r²SCAN+SOC gives monoclinic La5NO2S4 (C2/m) a S_undoped(900 K) of -13 μV K⁻¹.

r²SCAN+SOC predicts that AgBiSeS (P63mc) (remark: The undoped crystal's own electrons and holes change the coefficient by 10 μV/K or more up to 10¹⁹ per cm³ at 600 K and up to 10²⁰ at 900 K, and the second set's often at heavier doping and lower temperature too. Those values, of which some even have their sign reversed, hang on the gap, and on giving electrons and holes the same relaxation time. r2SCAN usually makes a gap too narrow. HSE06 gives these bands a gap of 0.85 eV) has an intrinsic Seebeck coefficient along the a axis at 300 K of -790 μV K⁻¹ and an intrinsic Scc(300 K) of 358 μV K⁻¹.

r²SCAN+SOC predicts that monoclinic Ag5Ba2S6Y (C2/m) has a thermoelectric power of the undoped crystal along its least conducting principal axis at 900 K of -32 μV K⁻¹.

r²SCAN+SOC gives tetragonal BaSrTe4 (P4/nbm) (remark: The undoped crystal's own electrons and holes change the coefficient by 10 μV/K or more up to 10¹⁸ per cm³ at 600 K and up to 10¹⁹ at 900 K, and the second set's often at heavier doping and lower temperature too. Those values hang on the gap, and on giving electrons and holes the same relaxation time. r2SCAN usually makes a gap too narrow. HSE06 gives these bands a gap of 0.94 eV) an intrinsic Seebeck coefficient along the a axis at 300 K of -21 μV K⁻¹.

r²SCAN+SOC gives TeSe2O6 (P21/c) a Seebeck coefficient along the most conductive principal axis at 900 K without doping of 330 μV K⁻¹ and a 900 K undoped thermopower along the axis of second-highest σ of 189 μV K⁻¹.

HSE06+SOC gives tetragonal PSnSr (P4/nmm) an intrinsic Seebeck coefficient along the a axis at 600 K of -5 μV K⁻¹.

r²SCAN+SOC predicts that orthorhombic Ca3Si2Sr (Pmc21) (remark: The undoped crystal's own electrons and holes change the coefficient by 10 μV/K or more up to 10¹⁸ per cm³ at 600 K and up to 10¹⁹ at 900 K, and the second set's often at heavier doping and lower temperature too. Those values, of which some even have their sign reversed, hang on the gap, and on giving electrons and holes the same relaxation time. r2SCAN usually makes a gap too narrow. HSE06 gives these bands a gap of 0.81 eV) has a S_undoped(300 K) of -484 μV K⁻¹.

HSE06+SOC gives trigonal SSeZr (P3m1) an intrinsic Seebeck coefficient along the a axis at 600 K of -26 μV K⁻¹.

r²SCAN+SOC gives Al2WO6 (P42/mnm) an intrinsic Seebeck coefficient along the a axis at 900 K of 266 μV K⁻¹ and an intrinsic Scc(900 K) of -700 μV K⁻¹.

r²SCAN+SOC gives monoclinic Nb2PdS4Se2 (C2/m) (remark: The undoped crystal's own electrons and holes change the coefficient by 10 μV/K or more up to 10²¹ per cm³ at 300 K, up to 10²¹ at 600 K and up to 10²¹ at 900 K, and the second set's often at heavier doping and lower temperature too. Those values, of which some even have their sign reversed, hang on the overlap, and on giving electrons and holes the same relaxation time. r2SCAN can close a real gap) a 300 K undoped thermopower along the axis of second-highest σ of -10 μV K⁻¹.

r²SCAN+SOC gives tetragonal AsBa4BiO (I4mm) (remark: The undoped crystal's own electrons and holes change the coefficient by 10 μV/K or more up to 10¹⁸ per cm³ at 600 K and up to 10¹⁹ at 900 K, and the second set's often at heavier doping and lower temperature too. Those values hang on the gap, and on giving electrons and holes the same relaxation time. r2SCAN usually makes a gap too narrow. HSE06 gives these bands a gap of 0.70 eV) an intrinsic Seebeck coefficient along the a axis at 300 K of -8 μV K⁻¹.

r²SCAN+SOC predicts that BaCuScTe3 (Cmcm) (remark: The undoped crystal's own electrons and holes change the coefficient by 10 μV/K or more up to 10¹⁹ per cm³ at 600 K and up to 10¹⁹ at 900 K, and the second set's often at heavier doping and lower temperature too. Those values hang on the gap, and on giving electrons and holes the same relaxation time. r2SCAN usually makes a gap too narrow. HSE06 gives these bands a gap of 0.60 eV) has an intrinsic Seebeck coefficient along the a axis at 600 K of 5 μV K⁻¹.

HSE06+SOC predicts that Bi2Sb2S3 (R-3m) has an intrinsic Scc(300 K) of 0 μV K⁻¹.

r²SCAN+SOC gives ferrielectric CuInP2S6 a S_undoped(900 K) of -594 μV K⁻¹.

HSE06+SOC predicts that SrNb2O4 (Pbcm) has a S_undoped(900 K) of 157 μV K⁻¹.

r²SCAN+SOC predicts that trigonal MgO6PdTe (P-31c) has an intrinsic Seebeck coefficient along the a axis at 900 K of -10 μV K⁻¹ and an intrinsic Scc(900 K) of 877 μV K⁻¹.